First-principles data

1. Ga in place of one Mo atom 5.0 Å below the Si-terminated tetragonal MoSi2(112) surface: rev-vdW-DF2 z(Ga) − z(top atoms of clean surface) -4.93 Å, off-centre displacement of the gallium atom 0.11 Å, r(Ga–nearest Si) 2.67 Å, r(Ga–nearest Mo) 3.12 Å, Bader effective charge of Ga 0.21 e, maximal displacement magnitude among host atoms 0.29 Å